| crystal | system | functional | remark | result |
|---|---|---|---|---|
| Cd-doped InSb (F-43m, 9.0×10²⁰ cm⁻³, 6.25% of In sites substituted) | periodic array of neutral dopants, at the undoped r2SCAN+rVV10 lattice, no spin-orbit coupling | LAK on r²SCAN geometries | the same calculation in HSE06 missed its lab check | rise of the absorption edge (undoped host with as many holes in rigid bands) 0.600 eV; optical effective mass (undoped host with as many holes in rigid bands) 0.405 m_e; unscreened plasma energy (undoped host with as many holes in rigid bands) 1.75 eV |
| B-substituted InGaZnO₄ (R3m, 11.1% of the Zn sublattice, 1.4×10²¹ cm⁻³) | crystal with Ga and Zn in separate layers, periodic array of neutral dopants, at the undoped r2SCAN lattice, site symmetry m, no spin-orbit coupling | r2SCAN meta-GGA | the same calculation in HSE06 missed its lab check; another form is close in energy, and other methods may prefer it | rise of the absorption edge (undoped host with as many electrons in rigid bands) 1.350 eV; optical effective mass (undoped host with as many electrons in rigid bands) 0.467 m_e; unscreened plasma energy (undoped host with as many electrons in rigid bands) 2.01 eV |